Simulation summary

elementary step Al(CH3)3* → Al(CH3)2* + CH3* on RhAl(110) (Al/Rh termination) precovered with 7.9 CH3 per nm², surface cell area 1.01 nm² by r2SCAN+rVV10//rev-vdW-DF2 (remark: this method puts whole depositions too far uphill; an adsorbed state may be short-lived) -> reaction energy (each species adsorbed separately) 0.53 eV